DFT results

PET-OMAD-S (machine-learned potential) predicts that Ag4AsI (I4/mmm, tetragonal) has a lowest Γ-point phonon frequency excluding acoustic modes (imaginary reported as negative) of -32.58 cm^-1.
PBEsol gives tetragonal LiInO2 (-3.6% biaxial strain in the (001) plane, other dimensions held) a lowest Γ-point phonon frequency excluding acoustic modes (imaginary reported as negative) of 116.1 cm^-1.
r2SCAN gives ZrNbN2 (P-6m2) (+4.5% uniaxial strain along [11-20]) a lowest Γ-point phonon frequency excluding acoustic modes (imaginary reported as negative) of 133.7 cm^-1.
PET-OMat-S (machine-learned potential) predicts that Y2PdZnSn4 (P4/mmm) has a lowest Γ-point phonon frequency excluding acoustic modes (imaginary reported as negative) of 43.06 cm^-1.
MACE-MPA-0 (machine-learned potential) predicts that NaYZr2O6 (Amm2, orthorhombic) has a lowest Γ-point phonon frequency excluding acoustic modes (imaginary reported as negative) of -78.15 cm^-1.
LDA gives AlSn (P-6m2, hexagonal) (-3% uniaxial strain along [0001]) a lowest Γ-point phonon frequency excluding acoustic modes (imaginary reported as negative) of 128.2 cm^-1.
PET-MAD-S 1.6 (machine-learned potential) predicts that ZrTi2MoN4 (R3m) has a lowest Γ-point phonon frequency excluding acoustic modes (imaginary reported as negative) of 79.93 cm^-1.
PET-MAD-S 1.6 (machine-learned potential) gives Y5Si3B (P63/mcm) a lowest Γ-point phonon frequency excluding acoustic modes (imaginary reported as negative) of -33.57 cm^-1.
PET-OMat-S (machine-learned potential) predicts that Pt5CoSi2Ge (Amm2, orthorhombic) has a lowest Γ-point phonon frequency excluding acoustic modes (imaginary reported as negative) of 35.30 cm^-1.
MACE-MPA-0 (machine-learned potential) gives MoFeP2 (P-3m1, trigonal) a lowest Γ-point phonon frequency excluding acoustic modes (imaginary reported as negative) of 162.9 cm^-1.
PBE predicts that RbCdF3 (Pm-3m) (-0.75% biaxial strain in the (110) plane) has a lowest Γ-point phonon frequency excluding acoustic modes (imaginary reported as negative) of 54.38 cm^-1, a mean electronic dielectric constant ε∞ of 2.391 and a directionally averaged long-wavelength refractive index of 1.546.
PBEsol predicts that WMoSe6 (Amm2, orthorhombic) has a lowest Γ-point phonon frequency excluding acoustic modes (imaginary reported as negative) of -31.92 cm^-1.